First-principles data

Compound	Symmetry	Functional	Atomic volume [Å3/atom]
AuSr2Ge	P4/mmm, tetragonal	DFT (r2SCAN)	27.9